First-principles data

- Ge₂Sb₂S₅ [P3̄m1]: r²SCAN+rVV10, harmonic r2SCAN-calculated lowest optical vibrational frequency at Γ (minus sign for imaginary modes) -86 cm-1, highest zone-centre mode frequency from r²SCAN, neglecting LO–TO splitting 293 cm-1, softest cell-doubling zone-boundary phonon in r2SCAN (imaginary frequencies given as negative) -94 cm-1, frequency of the leading phonon instability in r²SCAN (negative, 0 if no mode is unstable) -94 cm-1, highest lattice vibrational frequency from the r2SCAN meta-GGA 293 cm-1
- ZnBeO2 [I-42d]: r²SCAN, harmonic r2SCAN-calculated lowest optical vibrational frequency at Γ (minus sign for imaginary modes) 174 cm-1, highest zone-centre mode frequency from r²SCAN, neglecting LO–TO splitting 722 cm-1, softest cell-doubling zone-boundary phonon in r2SCAN (imaginary frequencies given as negative) 114 cm-1, frequency of the leading phonon instability in r²SCAN (negative, 0 if no mode is unstable) 0 cm-1, highest lattice vibrational frequency from the r2SCAN meta-GGA 903 cm-1, r2SCAN phonon frequency averaged over all modes 464 cm-1
- Ba₃Ta₂O₇ [I4/mmm]: r²SCAN, harmonic r2SCAN-calculated lowest optical vibrational frequency at Γ (minus sign for imaginary modes) 66 cm-1, highest zone-centre mode frequency from r²SCAN, neglecting LO–TO splitting 555 cm-1, softest cell-doubling zone-boundary phonon in r2SCAN (imaginary frequencies given as negative) 31 cm-1, frequency of the leading phonon instability in r²SCAN (negative, 0 if no mode is unstable) 0 cm-1, highest lattice vibrational frequency from the r2SCAN meta-GGA 697 cm-1, r2SCAN phonon frequency averaged over all modes 283 cm-1
- ScSe₂ [C2/m]: r²SCAN, harmonic r2SCAN-calculated lowest optical vibrational frequency at Γ (minus sign for imaginary modes) 80 cm-1, highest zone-centre mode frequency from r²SCAN, neglecting LO–TO splitting 293 cm-1, softest cell-doubling zone-boundary phonon in r2SCAN (imaginary frequencies given as negative) 48 cm-1, frequency of the leading phonon instability in r²SCAN (negative, 0 if no mode is unstable) 0 cm-1, highest lattice vibrational frequency from the r2SCAN meta-GGA 297 cm-1, r2SCAN phonon frequency averaged over all modes 162 cm-1